Computed values

compound, space group, system, theory, result
Ni₂SbPS₆, "P31m, no. 157", "isolated sheet, 1L", rev-vdW-DF2, net magnetization 0.2 μB/atom
K₅AuSb₂, "R3̄m, no. 166", -, DFT-PBE, electron effective mass 0.19 m₀